| compound | system | theory | remark | net growth per cycle (GPC) of Ru at 200 °C [atoms/nm²] | net growth per cycle (GPC) of Ru at 300 °C [atoms/nm²] | net growth per cycle (GPC) of Ru at 400 °C [atoms/nm²] |
|---|---|---|---|---|---|---|
| thermal ALD of Ru on Ru(0001) from Ru(cod)(CO)3, then chd | doses: 10 Pa for 2 s then 100 Pa for 10 s, with 5 s purges, chd: 1,3-cyclohexadiene, cod: 1,5-cyclooctadiene | a mean-field microkinetic model on r2SCAN+rVV10//rev-vdW-DF2 (worse than guessing on published processes) | this model missed its lab check; the model has no sink for the precursor's carbon, so any that stays limits growth; no growth of Ru, with solid C favoured; that may be false, as this functional puts deposition too far uphill | 0.00 | 0.00 | 0.00 |